Calculated properties

Sn1 Te3 (space group P4/nmm, #129), (100) surface, thickness t = 6.6 Å
functional: DFT-r2SCAN
vacuum work function: 4.38 eV

Ag1 Cu3 Ga4 Pt8 (space group Immm, #71)
functional: PET-OMAD-S (machine-learned potential)
aggregate shear-wave velocity V<sub>S</sub>: 1.966 km/s
elastic Debye temperature θ<sub>D</sub>: 272.9 K

BaCaAu2As2 (space group P-3m1), (11-20) surface, 4.5 Å film
functional: DFT-HSE06
calculated min. direct gap: 1.323 eV

As1 Mn2 V1 (space group Fm-3m, #225), arsenic-site phosphorus, 1-in-8 replacement
functional: MACE-MPA-0 (machine-learned potential)
energy of substitution: -0.98 eV

InGa6Sb7 (space group P1), neutral In-on-Sb antisite (site 7 of 7), 28-atom cell, from the pure elements
functional: DFT-r2SCAN
remark: doubtful
formation energy E<sub>f</sub>: 1.40 eV

Y7Co2Te2 (space group Imm2), P substituting for Te (8-fold site), 1 in 6
functional: vdW-DF3-opt2
remark: doubtful: it includes the strain energy of another functional's geometry
energy of substitution: 0.04 eV

Hf1 S2 Se2 V1, 2D sheet
functional: HSE03
largest on-site spin moment: 1.536 μ_B

Al1 Ga3 In2 Sb6 (space group Pm, #6)
functional: AM05
calculated E<sub>LUMO</sub> − E<sub>HOMO</sub>: 0.040 eV

Y3TaO7 (space group C2221)
functional: MACE-MPA-0+D3(BJ) (machine-learned potential)
B<sub>0</sub>: 142 GPa

Nb1 S7 Se1 W3 (space group Cm, #8), 2D sheet, number of layers: 2
functional: vdW-DF-C09
remark: doubtful
vacuum work function: 5.85 eV

α-Si3N4 (space group P31c), Li substituting for Si (site 1 of 2), 1 in 24
functional: DFT-PBEsol
remark: doubtful: the cell isn't fully relaxed
total spin moment m<sub>s</sub> of the cell: 2.463 μ_B
largest on-site spin moment: 0.491 μ_B

Cs2 Mn3 Se4 (space group Ibam, #72), neutral manganese interstitial, vs. pure elements, 36 atoms/cell
functional: SevenNet-0 (machine-learned potential)
remark: not the ground state
formation energy E<sub>f</sub>: 0.92 eV